* tetragonal SrTiO3(001) exposing a bare TiO2 surface plane, etch step *TiF2 + HF(g) → *TiF2-F + H (on 1 O) (HF splitting its H-F bond; once the site has reacted with 2 HF), 1.21 nm² supercell: HSE06-D3(BJ)//r2SCAN+rVV10 (remark: not checked against measurements; the reference surface relaxed to a lower form) initial-state adsorption energy E_ads (negative values indicate binding) -0.46 eV
* α-cristobalite SiO2(101) with 4.9 single silanols per nm², reaction O-H* + YCp3 → O-Y(C5H5)2* + CpH (first ligand exchange), 1.63 nm² cell: ωB97M-V//r2SCAN+rVV10 (remark: not checked against measurements) binding energy before reaction (negative if bound) -1.53 eV, E_rxn (separated products vs. separated reactants) -0.77 eV, reaction energy from separated reactants to separated products, best site found -1.14 eV, energy of reaction from isolated reactants to adsorbed products, before any product desorbs -1.50 eV, product desorption energy 0.73 eV
* β-Si3N4(0001), surface coverage 6.0 NH2 nm⁻² and 6.0 NH nm⁻², reaction N-HfCl3* + NH3 → N-HfCl2(NH2)* + HCl (co-reactant's ligand exchange; following N-H* + HfCl4 → N-HfCl3* + HCl; the grafted Hf is bonded to one N and three NH2 of the surface), 1.50 nm² supercell: HSE06-D3(BJ)//r2SCAN+rVV10 (remark: not checked against measurements) binding energy before reaction (negative if bound) -0.55 eV, E_rxn (separated products vs. separated reactants) 1.24 eV, energy of reaction from isolated reactants to adsorbed products, before any product desorbs 0.68 eV, product desorption energy 0.56 eV
* adsorbate-free Si(001)-(2×1) strained biaxially by +1.5% in the surface plane, reaction GeH4(g) → GeH3* + H* (dissociative adsorption) at the two atoms of one dimer (bare Si and bare Si), 2.44 nm² supercell: RPBE//r2SCAN+rVV10 (remark: not checked against measurements) binding energy before reaction (negative if bound) 0.07 eV, E_rxn (product vs. separated reactants) -1.82 eV
* hydroxylated monoclinic HfO2(-111) with 2.3×10¹⁴ terminal and 2.3×10¹⁴ bridging OH/cm², etch step *Hf + *OH + HF(g) → *Hf-F + H2O(g) (HF turning OH into H2O), 1.31 nm² supercell: rev-vdW-DF2//r2SCAN+rVV10 (remark: not checked against measurements) initial-state adsorption energy E_ads (negative values indicate binding) -0.47 eV, reaction energy at infinite separation of both reactants and products -0.35 eV, overall reaction energy at the most favorable site found, separated reactants to separated products -0.52 eV, energy of reaction from the isolated reactants to the adsorbed products, without desorption -1.38 eV
* otherwise hydrogen-terminated Ge(110) surface, reaction P(SiH3)3(g) → P(SiH3)2* + SiH3* (dissociative adsorption) at two bonded surface atoms (bare Ge and bare Ge), 1.36 nm² supercell: HSE06-D3(BJ)//r2SCAN+rVV10 (remark: not checked against measurements) binding energy before reaction (negative if bound) -1.28 eV, E_rxn (product vs. separated reactants) -1.92 eV
* Si0.5Ge0.5 (001) surface, 2×1 reconstruction, no adsorbates, reaction SiH2Cl2(g) → SiHCl2* + H* (dissociative adsorption) at the two atoms of one dimer (bare Si and bare Si), 2.46 nm² supercell: HSE06-D3(BJ)//r2SCAN+rVV10 (remark: not checked against measurements; one random arrangement of the alloy) binding energy before reaction (negative if bound) -0.53 eV, E_rxn (product vs. separated reactants) -2.45 eV
* H-covered 4H-SiC(0001) with bilayer steps, apart from the reacting sites, reaction C2H4(g) → C2H4* (addition to dangling bonds; one C atom bonds to the bare site) at a bare C atom at a step's edge, H adsorbed on a neighbouring C atom, 2.62 nm² slab cell: RPBE//r2SCAN+rVV10 (remark: not checked against measurements) binding energy before reaction (negative if bound) 0.13 eV, E_rxn (product vs. separated reactants) 0.30 eV
* hydroxylated monoclinic ZrO2(001), with 7.5 bridging OH per nm², etch step *Zr + *OH + HCl(g) → *Zr-Cl + H2O(g) (HCl turning OH into H2O), cell area 1.07 nm²: RPBE//r2SCAN+rVV10 (remark: not checked against measurements) binding energy of the reactant to the surface (negative if bound) 0.01 eV, energy of reaction for infinitely separated reactants and products -0.06 eV, ΔE_rxn (separated reactants → separated products, best site found) 0.07 eV, ΔE_rxn from isolated reactants to adsorbed products (before desorption) -0.33 eV
* NiCl2(10-14), ligand transfer Cl* + HCOOH → HCOO* + HCl, which hands HCOO to a top Ni atom (originally bonded to 5 Cl), 1.44 nm² cell: rev-vdW-DF2//r2SCAN+rVV10 (remark: not checked against measurements) initial-state adsorption energy E_ads (negative values indicate binding) -0.82 eV, reaction energy at infinite separation of both reactants and products 0.49 eV, energy of reaction from the isolated reactants to the adsorbed products, without desorption 0.30 eV, E_des of the gaseous product 0.20 eV